Simulation summary

MACE-MPA-0 (machine-learned potential) predicts that Ru5Ni2Si2Ge2 (P3m1) has a formation energy from the elements of -0.23 eV per atom.
RPA@r²SCAN gives B4 Cr1 Sc1 (Cmmm, #65) a formation energy from the elements of -0.70 eV per atom.
LAK gives In3 Ir4 Ti1 (I4/mmm, #139) (remark: doubtful: it includes the strain energy of another functional's geometry) a formation energy from the elements of -0.43 eV per atom.
MACE-MPA-0 (machine-learned potential) predicts that Mo1 Pd1 Se6 Zr1 (P3m1, #156) (remark: doubtful: it includes the strain energy of another functional's geometry) has a formation energy from the elements of -0.61 eV per atom.